Simulation summary

Calculations on BaAgIn3 [Cmcm, No. 63] with DFT (r2SCAN) yield an energy width ΔE of the hyperbolic window of 0.00 eV and an absorptive part ε2 of the interband dielectric function averaged from 800 to 2500 nm of 31. Calculations on CaLa2Cu [P4/mmm, No. 123] with DFT (r2SCAN) yield an energy width ΔE of the hyperbolic window of 0.00 eV and an absorptive part ε2 of the interband dielectric function averaged from 800 to 2500 nm of 35.